1. adsorbed CH on the Si-terminated (112) surface of tetragonal MoSi2, cell cross-section 1.24 nm^2: rev-vdW-DF2 (remark: not checked against measurements) adlayer formation energy per adsorbate at 0.8/nm², with gaseous CH4 and H2 as reference states 0.80 eV, adlayer formation energy per adsorbate at 3.2/nm², with gaseous CH4 and H2 as reference states 0.93 eV, adlayer formation energy per adsorbate at 9.7/nm², with gaseous CH4 and H2 as reference states 1.26 eV
2. an adlayer of BH on Ni(111), 0.85 nm² cell: r²SCAN+rVV10//rev-vdW-DF2 (remark: not checked against measurements) adlayer formation energy per adsorbate at 1.2/nm², with gaseous BH3 and H2 as reference states -1.39 eV, adlayer formation energy per adsorbate at 4.7/nm², with gaseous BH3 and H2 as reference states -1.52 eV, adlayer formation energy per adsorbate at 7.1/nm², with gaseous BH3 and H2 as reference states -1.54 eV, adlayer formation energy per adsorbate at 9.4/nm², with gaseous BH3 and H2 as reference states -1.57 eV, adlayer formation energy per adsorbate at 11.8/nm², with gaseous BH3 and H2 as reference states -1.55 eV, adlayer formation energy per adsorbate at 14.2/nm², with gaseous BH3 and H2 as reference states -1.49 eV